- perovskite YScO3: r2SCAN electronic part of the relative permittivity at the r²SCAN level 4.35
- CaLu2ZrSeS5 in P1: r2SCAN electronic part of the relative permittivity at the r²SCAN level 5.90
- trigonal MgPdTeO6 in P312: r2SCAN electronic part of the relative permittivity at the r²SCAN level 5.07
- monoclinic RbAlTi3O8 in Cm: r2SCAN electronic part of the relative permittivity at the r²SCAN level 4.77
- trigonal Mg2P7Br in P-31m: r2SCAN electronic part of the relative permittivity at the r²SCAN level 4.16
- triclinic CdAl3PbAs5 in P1: r2SCAN electronic part of the relative permittivity at the r²SCAN level 12.04
- wurtzite MgTe: r2SCAN electronic part of the relative permittivity at the r²SCAN level 4.95
- orthorhombic SmAcO2I2 in Pmma: r2SCAN electronic part of the relative permittivity at the r²SCAN level 4.15
- wurtzite-stannite Cu2ZnGeS4 in Pmn21: r2SCAN electronic part of the relative permittivity at the r²SCAN level 7.71; vs measured: Cu2ZnGeS4 (phase not stated): electronic permittivity 6.3 (Sellmeier extrapolation to infinite wavelength, spectroscopic ellipsometry)
- monoclinic NbXeF7 in P21/c: r2SCAN electronic part of the relative permittivity at the r²SCAN level 2.34
- orthorhombic CuBe2AlS4 in Pmn21: r2SCAN electronic part of the relative permittivity at the r²SCAN level 5.49
- cubic KBaZrTaO6 in F-43m: r2SCAN electronic part of the relative permittivity at the r²SCAN level 4.58
- triclinic KHg4InGa4Se6S6 in P1: r2SCAN electronic part of the relative permittivity at the r²SCAN level 6.48